Computed values

Hf₈Sn (space group I4/mmm), (110) facet, 13.4 Å film
functional: SCAN+rVV10
work function: 4.23 eV

LaYGa₂ (space group P4/mmm), (110) facet, 15.3 Å film
functional: optB88-vdW
work function: 3.42 eV

Ti₂Rh (space group Cmcm), (001) facet, 8.7 Å film
functional: HSE06
work function: 4.41 eV

LaCo₂Zn₅ (space group Immm), (010) facet, 3.6 Å film
functional: PBEsol
work function: 4.03 eV

Mg₂InBi (space group Pmmn), (100) facet, 8.0 Å film
functional: PBEsol
remark: doubtful: the k-mesh, or the interpolation on it, may be too coarse
work function: 3.69 eV

VSCl (space group C2/m), sheet, 2 layers
functional: LDA
work function: 5.38 eV

CaLaZn (space group I4mm), (110) facet, 12.7 Å film
functional: r²SCAN+SOC
work function: 2.86 eV

Mg2La3In4 (space group C2/m), (110) surface, 9.0 Å film
functional: PBEsol
work function: 3.24 eV